{"compound": "monoclinic Pb6S3SeTe2", "space_group": "C2/m, #12", "method": "r²SCAN", "theoretical E_gap [eV]": 0.83}
{"compound": "ordered In0.5Al0.5P", "system": "film, in (11-20) orientation,, approximately 8 Å thick, {110} in cubic notation, with antimony replacing the outermost phosphorus", "method": "optB88-vdW", "E_vac − E_CBM [eV]": 3.98}
{"compound": "trigonal ordered Mg0.5Zn0.5O", "space_group": "P3m1, #156", "method": "GGA-PBE", "remark": "doubtful: it includes the strain energy of another functional's geometry", "ΔHf [eV per atom]": -2.08}
{"compound": "NiMoSi", "system": "film, in (110) orientation,, roughly 10 angstroms thick, using the ordered phase's crystallographic axes, outermost molybdenum atoms replaced by niobium", "method": "GGA-PBE", "density of electronic states g(E) within roughly 0.2 eV on either side of the Fermi level [states/eV per atom]": 0.908, "spin polarisation of the electronic states near the Fermi level [%]": 18.17, "largest on-site spin moment [μB]": 0.660}
{"compound": "tetragonal barium titanate", "system": "neutral O monovacancy (2-fold site), 40-atom supercell", "method": "HSEsol", "theoretical largest gap near EF [eV]": 2.649, "theoretical gap between the highest occupied and lowest unoccupied levels [eV]": 0.000, "net magnetic moment of the simulation cell (spin only) [μB]": 2, "largest on-site spin moment [μB]": 0.183, "observed": "undoped BaTiO3 (tetragonal, P4mm): band gap 3.2 eV"}
{"compound": "nickel subsulfide", "system": "film, in (10-11) orientation,, approximately 12 Å thick, with Ga on the outermost Ni sites", "method": "r2SCAN+rVV10", "density of electronic states g(E) within roughly 0.2 eV on either side of the Fermi level [states/eV per atom]": 0.451}
{"compound": "tetragonal AlGaIrRu", "space_group": "P4mm, #99", "system": "(110) slab, film thickness 8.5 Å", "method": "GGA-PBEsol", "E_vac − EF [eV]": 4.94}
{"compound": "B1 indium nitride", "method": "PET-OMat-S (machine-learned potential)", "ΔHf [eV per atom]": 0.25, "observed": "InN (P63mc): formation enthalpy -4.8 kcal/mol (298 K)"}
{"compound": "BaSrCl4", "space_group": "P4/mmm", "system": "Cs substituting for Ba, 25% Cs", "method": "GGA-PBEsol", "theoretical largest gap near EF [eV]": 5.003, "theoretical gap between the highest occupied and lowest unoccupied levels [eV]": 0.000}
{"compound": "wurtzite gallium arsenide", "system": "(10-10) slab, film thickness 10.5 Å", "method": "PBE0@PBE", "IP [eV]": 5.63, "observed": "GaAs (phase not stated): ionisation energy 5.47 eV (photothreshold)"}
{"compound": "Cd2Zn6SeS5Te2", "space_group": "Cmm2", "method": "GGA-PBE", "CBM effective mass [m_0]": 0.11}
{"compound": "monoclinic WSSe", "space_group": "Pm, #6", "method": "r2SCAN+D3(BJ)", "lattice parameter along the a axis [Å]": 5.595, "lattice constant b [Å]": 3.233, "cell length c [Å]": 12.78}
{"compound": "trigonal Pb2SbAs3O12", "space_group": "P312, #149", "method": "GGA-PBEsol", "ΔHf [eV per atom]": -1.34}
{"compound": "orthorhombic PtPdSi2", "space_group": "Pmc2_1, #26", "method": "GGA-PBE", "remark": "doubtful: it includes the strain energy of another functional's geometry", "ΔHf [eV per atom]": -0.57}
{"compound": "BaTiNi2Sb2", "space_group": "R3m", "method": "MACE-MPA-0 (machine-learned potential)", "elastic modulus C44 [GPa]": 35.80, "ν_VRH": 0.269, "aggregate compressional wave velocity VP [km/s]": 4.175, "polycrystalline shear wave velocity [km/s]": 2.347, "Debye temperature from elastic constants [K]": 273.2}
{"compound": "monoclinic SnZrS4", "space_group": "C2/m, #12", "method": "rev-vdW-DF2", "cell volume per atom [A^3/atom]": 22.9}